First-principles data

Task: estimate the RPBE ΔSCF on r2SCAN+rVV10 geometries result for a surface Ru atom (bonded to 9 Ru, and to P of the adsorbate; 1.1 Å below the adsorbate-free surface's top heavy atom) beside intact adsorbed PCl3 on Ru(0001) surface with a 1/4 ML p(2×2) oxygen adlayer in hcp hollow sites (coverage 0.99 per nm²) (remark: its lab check passed, but had no case like this; at best metastable, as a reacted form is lower).
Answer: E_B(Ru 3d5/2) (E_F = 0, calibrated to one experimental line) 279.63 eV and Ru 3d5/2 chemical shift referenced to the substrate's own Ru 3d5/2 line -0.37 eV

Q: What does ωB97M-V/C-PCM//B3LYP-D4 give for the solution reaction HCl + Hf(OH)3(NHHf(OH)3) → Hf(OH)3(NH2) + HfCl(OH)3 (solvent: water) (undissociated molecules at 1 mol/L in pure water, no explicit solvent) (remark: checked against only a few measurements)?
A: The reaction free energy at 25 °C is -108.8 kJ/mol.

Q: What does r2SCAN ΔSCF on r2SCAN+rVV10 geometries give for a Ni atom (in C5H5Ni; bonded to 5 C, and to 3 O of the surface) of the adsorbed product of the step O-H* + NiCp2 → O-Ni(C5H5)* + CpH on hydroxylated α-Al2O3(0001) (15.3 bridging OH/nm²) (coverage 0.73 per nm²) (remark: its lab check passed, but had no case like this; its calibration, in a metal, may not carry over; the product may have lower forms; about the mean of a spin-split line; functionals disagree widely; less sure for a transition metal in a compound)?
A: The Ni 2p3/2 core-level binding energy (CLBE, from the surface's pre-adsorption vacuum level, aligned to one measured peak) is 858.07 eV.

Task: estimate the r2SCAN+rVV10 with PBEsol's Born charges and ε∞ result for perovskite (SrZrO3)_8 containing 1 Zr-site Mg and 2 Sr-site La (lowest arrangement found, stress-free, space group P1, pseudocubic axes a ≤ b ≤ c, single domain at 0 K and fixed strain) (remark: this method missed its lab check; the cell is polar, so this may be a frozen ferroelectric's response).
Answer: Tr(ε_static)/3 31.4, zero-frequency relative permittivity along a 32.1, b-axis static dielectric constant 31.3 and static dielectric constant along c 31.0

Task: estimate the rev-vdW-DF2 result for an ordered monolayer of the phosphonic acid C4H11O3P (R-PO(OH)2 → RPO3H* + ½ H2, R = butyl) on bare (0001)-oriented titanium surface (4.49 molecules per nm², 1 per cell) (remark: not checked against measurements; r2SCAN+rVV10's magnetism here may be an artefact; without spin, though the layer may be magnetic).
Answer: per-molecule reaction energy ΔE_r (from the uncoated surface and gaseous reactant, ΔE_r < 0 favorable) -4.12 eV and areal reaction energy ΔE/A (uncoated surface and gas as reference, ΔE < 0 favorable) -18.5 eV/nm²

Q: What does PBEsol give for the band of the bend of OH bonded to two Hf (the highest in wavenumber of 3 such; 2 modes per cell) at the reacting site before the step O-H* + HfCp2Cl2 → O-Hf(C5H5)2Cl* + HCl on hydroxylated m-HfO2(-111) surface (OH coverage: 2.3 nm⁻² terminal, 2.3 nm⁻² bridging) (1.3 nm² cell) (remark: such values missed their lab check in r2SCAN+rVV10; other bonds also changed, which the equation doesn't show)?
A: The harmonic vibrational frequency (intensity-weighted average) is 805 1/cm.

Task: estimate the DD-PBE0 result for Cl occupying the oxygen site in a-InGaZnO4 cooled from the melt at 270 K/ps (mean over sites) (remark: a learned potential made the glass; not checked against measurements).
Answer: O-vacancy filling reaction energy vs. ½Cl2 (q_empty = 0, q_filled = +1, E_F at CBM, favorable below zero) -1.59 eV

Task: estimate the PBEsol on r2SCAN geometries result for the Ga knock-on in GaN (gallium(III) nitride) [P63mc, no. 186] (wurtzite structure, bonded to 4 N, 192-atom cell at 0 K, kicked about 3° off [000-1], 69° from pointing at a bonded neighbour, on a line that passes 0.2 Å from the N atom 3.2 Å ahead, one trajectory after a recoil of 51.4 eV) (remark: not checked against measurements).
Answer: total formation energy of the relaxed residual defects 5.84 eV

Q: What does PBEsol give for the band of the rock of CH3 bonded to Hf (mixed with the motion of the slab's own bonds; 3 modes per cell) at the reacting site after the step O-H* + Hf(MeCp)2Me(OMe) → O-Hf(MeCp)Me(OMe)* + MeCpH on (101) surface of α-cristobalite SiO2 with 4.9 Q³ silanols/nm² (1.6 nm² cell) (remark: not checked against measurements; the product may have lower forms; less sure, as it couples to atoms that were held; rough, from few k-points)?
A: The infrared intensity per cell, sum of the two in-plane polarizations is 51 km/mol.

Q: What does LDA give for α-In2Se3-type monolayer Ga2S2Se (S-Ga-S-Ga-Se, bottom to top) (the polar form is the one with its fourfold metal below, in a form with sixfold metals and the middle anion centred (AbCaB), on its own relaxed lattice) (remark: not checked against measurements)?
A: The total energy referenced to the polar state is 342.66 meV per 5-atom cell.

Task: estimate the HISS result for W on Ga's site with added H near the interface of amorphous Al2O3 on β-Ga2O3(-201) (2.3 Å into the β-Ga2O3 from interface 1) (remark: one site in one model; shallow levels aren't counted; the passivant doesn't stay bonded at the defect; its depth differs with its charge).
Answer: stable charge state at E_F = VBM of β-Ga2O3 4 e and favored defect charge state with the Fermi level at E_C of β-Ga2O3 0.00 e

Q: What does r2SCAN molecular dynamics give for the recoil ejection of GeH from the surface of slab of Si0.5Ge0.5(100)-(2×1) with one H at each end of every surface dimer (kick along the outward normal to the group GeH as a whole, which has 3 Ge-Si bonds to the surface and whose Ge lies 1.49 Å below the highest atom, 1.22 nm² cell at 0 K, one trajectory after a recoil of 9.832 eV)?
A: The Δr_max of the slab atoms as the ejected GeH comes clear is 1.15 Å.

Q: What does HISS give for vanadium in an interstitial position complexed with Au at a substitutional site in c-elemental silicon (net spin 2 μB at charge 0 and 3 μB at charge -1) (remark: such barriers missed their lab check, and real ones can be far lower)?
A: The classical e⁻ capture barrier (CCD curve crossing, q_initial = 0) is 0.35 eV, the Marcus barrier height for electron trapping at the defect with charge 0 is 0.27 eV and the non-radiative hole-capture barrier by Marcus theory, starting from charge state -1 is 0.97 eV.

Task: estimate the PBE0-D3(BJ)//ωB97X-D3(BJ) result for the post-reaction complex of the ligand exchange ReCl5 + AlI3 → ReCl4I + AlClI2 in the gas phase (triplet) (remark: not checked against measurements; strong spin-orbit coupling is left out).
Answer: 298 K enthalpy referenced to the isolated reactants -115.9 kJ/mol

Task: estimate the HSE06 result for the O_i–Ga_In pair in bixbyite indium sesquioxide [Ia-3, no. 206] (charge +1, spin 1/2, on the In site with 6 O at a mean 2.19 Å, about C1 symmetry, nucleus: Ga with 6 O at 1.90 to 2.21 Å, part of the defect, 2.01 Å from the atom with the most spin).
Answer: C_Q(⁶⁹Ga) 26.1 MHz, EFG asymmetry parameter η 0.69, spin density integrated over the atom's Voronoi cell -0.005 electrons, PAW-sphere s spin population of the atom -0.002 electrons, p contribution to the site's PAW-sphere spin magnetisation -0.004 electrons and d-orbital spin population in the atom's PAW sphere -0.001 electrons

Task: estimate the PBE0-D3(BJ)/SMD//B3LYP-D4 result for the aqueous-phase oxidation of AlCl2(H2O)-PH2 (a model cluster for AlP) with H2O2 at the Al-P bond (3 further explicit waters, etchant at 1 mol/L, multistep oxidation) (remark: this method missed its lab check; includes the metal's uptake of water; the metal may hold too few waters).
Answer: Gibbs free energy of the reactant complex relative to the separated reactants at 25 °C 3.7 kJ/mol, Gibbs free energy of TS1 relative to the separated reactants (3 H transfers) at 25 °C 26.8 kJ/mol, Gibbs free energy of Int-1 referenced to reactants at infinite separation, bond whole, no new group besides water on the metal, T = 25 °C -53.7 kJ/mol, ΔG of TS2 vs. separated reactants (Al–O formation, 25 °C) -27.1 kJ/mol, free energy of intermediate 2, with the bond unbroken and a new non-aqua ligand on the metal centre, relative to the isolated reactants at 25 °C -40.4 kJ/mol and ΔG(TS3, 2 H transfers) vs. separated reactants at 25 °C -21.8 kJ/mol

Task: estimate the dielectric-dependent r2SCAN hybrid on r2SCAN geometries result for interstitial Mg atom at a perfect basal ⟨a⟩ screw dislocation in AlN (aluminium nitride) [P63mc, no. 186] (Burgers vector 1/3⟨11-20⟩, line along ⟨11-20⟩, core structure: shuffle set, in the middle of a six-membered ring, one defect per 12.4 Å of line) (remark: the same calculation in r2SCAN missed its lab check in Si; the core shifts or is rebuilt, so it depends on the defects' spacing).
Answer: segregation energy from the bulk (charge state +2) to the dislocation core (charge state +1), Fermi level at mid-gap, sign chosen so that positive means attraction 2.33 eV

Task: estimate the r2SCAN on HSE06 geometries result for the H_i–P_Si pair in 3C-carborundum [F-43m, no. 216] (3C polytype, charge +1, spin 1/2, about C3v symmetry, nucleus: Si with 4 C at 1.86 to 1.92 Å, 2.66 Å from the atom with the most spin, mean of 3 alike) (remark: this charge is never the stable one; the isotropic part lacks core polarization).
Answer: ²⁹Si a_iso -35.5 MHz and ²⁹Si anisotropic hyperfine parameter b (with A∥ = a + 2b) -1.42 MHz

Q: What does RPBE//rev-vdW-DF2 give for splitting of chemisorbed CH2CHCC into adsorbed CHCHCC and a hydrogen adatom on Al-terminated Ni2Al3(10-11)?
A: The forward barrier E_a,fwd, referenced to the adsorbed reactant is 1.43 eV.

Q: What does LAK on r2SCAN geometries give for a Ga atom (bonded to 6 O at 1.87 to 2.07 Å) in non-crystalline Ga2O3 (defect-free, quenched sample 6) (remark: such values missed their lab check; a learned potential made the glass)?
A: The ⁷¹Ga C_Q is -11.6 MHz.

Q: What does r2SCAN+rVV10 on rev-vdW-DF2 geometries give for an ordered monolayer of the thiol C6H6S (R-SH → RS* + ½ H2, R = phenyl) on bare W(110) (4.04 molecules per nm², 2 per cell) (remark: not checked against measurements; a ring has leant over, and binds through its carbons)?
A: The per-molecule reaction energy ΔE_r (from the uncoated surface and gaseous reactant, ΔE_r < 0 favorable) is -3.00 eV.

Q: What does r2SCAN+rVV10 give for a superlattice of alternating (001) layers of perovskite SrTiO3 and CaTiO3 (3 and 1 cation planes in turn, stress-free, space group Pmc21) (remark: not checked against measurements)?
A: The avg. bond distance for Sr is 2.709 Å, the shortest Sr–X bond (X = any bonded atom) is 2.480 Å, the ECoN(Sr) is 10.9, the maximum displacement d_max of Sr from its ideal site is 0.02 Å, the avg. bond distance for Ca is 2.541 Å and the shortest Ca–X bond (X = any bonded atom) is 2.429 Å.

Task: estimate the ωB97M-V//r2SCAN+rVV10 with a CCSD(T) cluster correction result for the etch step (*N)2(*NH)Si(NH2) + HF(g) + MeOH(g) → (*N)2(*NH)SiF + CH3OH(g) + NH3(g) (HF replacing NH2, with MeOH as the proton's relay) on β-Si3N4(0001) terminated with 6.0 NH2/nm² and 6.0 NH/nm² (1.50 nm² cell) (remark: not checked against measurements).
Answer: reaction energy from the separated reactants to the separated products -0.99 eV, reaction energy before product desorption, relative to the separated reactants -1.77 eV and combined desorption energy of the two gas-phase products 0.78 eV

Task: estimate the rev-vdW-DF2 result for the reaction AlH3(N(CH3)3)* → AlH3* + N(CH3)3* on Al-terminated Al3Ti(110) precovered with 3.6 N(CH3)2 per nm² (1.4 nm² cell) (remark: this method missed its lab check on clean surfaces' barriers; an adsorbed state may be short-lived; it may split as it lands; getting through the layer probably has a higher barrier; no saddle, as the path falls straight to the products; the top lies below the separated reactants or products).
Answer: activation energy along the proposed path, from the adsorbed reactant -0.08 eV

Q: What does transition-state theory on r2SCAN+rVV10 give for the reaction Zn(CH3)2(g) + H* → ZnCH3* + CH4(g) (exchange with a surface group; the molecule's C atom bonds to the surface group's H atom, and the rest of the molecule stays on the surface) at a surface P atom on H-covered InP(001)-2×2 (one H on each dimer, 1.39 nm² cell) (remark: not checked against measurements)?
A: The log10(rate/s⁻¹) per free site from the gas at 1 Torr, 400 °C is -0.5, the log10(rate/s⁻¹) per free site from the gas at 1 Torr, 550 °C is 0.0, the log10(rate/s⁻¹) per free site from the gas at 1 Torr, 700 °C is 0.3, the log10 of the rate constant in s⁻¹ from the adsorbed state at 400 °C is 5.9, the log10 of the rate constant in s⁻¹ from the adsorbed state at 550 °C is 7.1 and the log10 of the rate constant in s⁻¹ from the adsorbed state at 700 °C is 7.9.

Q: What does rev-vdW-DF2 give for gaseous Os2(C5H4Me)2(CO)4 (from the crystal with space group P21/c, 2 formula units per primitive cell, hypothetical packing copied from the Ru analogue)?
A: The electric dipole moment is 0.03 D, the lowest harmonic vibrational wavenumber is 21 1/cm, the average Os–C bond length is 2.184 Å and the mean bridged Os···Os interatomic distance is 2.762 Å.

Q: What does HSE06 give for the W_Hf–Sc_Hf pair in ordered Hf0.5Zr0.5O2 [Pc, no. 7] (polar orthorhombic phase, Hf and Zr in alternate (001) planes, charge 0, spin 1/2, about C1 symmetry, nucleus: Zr with 7 O at 2.03 to 2.25 Å, 3.47 Å from the atom with the most spin) (remark: hardly checked against measurements for such a metal; the isotropic part lacks core polarization)?
A: The b(⁹¹Zr) (axial hf coupling, A∥ = a + 2b) is -0.47 MHz.

Task: estimate the PBEsol ΔSCF on r2SCAN+rVV10 geometries result for an N atom (in C6H18N3Ti; bonded to 2 C and Ti; one of 2 alike) of the adsorbed product of the step Ti(NMe2)4 → Ti(NMe2)3* + NMe2* on bare Ge(100), with buckled dimers (p(2×2)) (coverage 0.78 per nm²) (remark: its lab check passed, but had no case like this; the product may have lower forms).
Answer: N 1s core-level binding energy (CLBE, from the surface's pre-adsorption vacuum level, aligned to one measured peak) 403.27 eV

Task: estimate the HSE06 result for polar orthorhombic Hf0.5Zr0.5O2 (space group Pca2_1) with 6.25% of the cations replaced by Sc and 6.25% by P (stress-free, one quasi-random Hf14Zr14Sc2P2O64 cell).
Answer: mean static dielectric constant at fixed strain 29.9, long-axis (a) static dielectric constant, strain-clamped 32.4, κ along b (static, fixed strain) 29.8 and κ along the polar axis c (static, fixed strain) 27.6

Task: estimate the rev-vdW-DF2 result for the reaction 5 TiF4(g) + 112/9 SiCl4(g) + 16 H2(g) → Ti5Si3(s) + 80/9 SiCl2F2(g) + 5/9 SiF4(g) + 32 HCl(g) (remark: this method missed its lab check, putting depositions too far uphill).
Answer: electronic contribution to the reaction energy 21.38 eV, free energy of reaction, ΔG_r, at 200 °C and a partial pressure of 1 bar for each gas 15.12 eV, free energy of reaction, ΔG_r, at 300 °C and a partial pressure of 1 bar for each gas 13.78 eV and free energy of reaction, ΔG_r, at 400 °C and a partial pressure of 1 bar for each gas 12.44 eV

Q: What does r2SCAN with half a core hole give for an O atom (of a hydroxyl; neighbours In at 2.25 Å (which has 6 O), In at 2.25 Å (6 O), In at 2.63 Å (6 O); H at 0.972 Å; 0.97 Å from the defect) at interstitial H (charge +1; as a hydroxyl; nearest metals Ga at 2.5 Å, In at 2.5 Å, In at 2.6 Å, In at 2.6 Å and In at 3.1 Å) in amorphous In-Ga oxide (In:Ga = 3:1) (remark: such values missed their lab check; a learned potential made the glass)?
A: The oxygen K-edge absorption threshold shift ΔE relative to the same atom in the absence of the defect is 2.36 eV and the O K-edge XANES centroid shift (same atom, with defect minus without) is 1.58 eV.

Task: estimate the PBE0-D3(BJ)/SMD//B3LYP-D4 result for the aqueous cleavage of the Sn-O bond of Sn(OH)3-OSn(OH)3 (a cluster model of SnO2) by HF2⁻ (6 further explicit waters, etchant at 1 mol/L, a path on which the metal first binds the new group) (remark: this method missed its lab check; the change with temperature is unreliable; the metal has fewer neighbors than in many solids, so may react far more easily than its film; the metal may hold too few waters; ωB97M-V's barriers on metals are below measured ones; forms with a further bridge, which can be much lower, were left out).
Answer: log10 of the Eyring rate constant per bond (s⁻¹) at 80 °C and 1 M etchant 4.7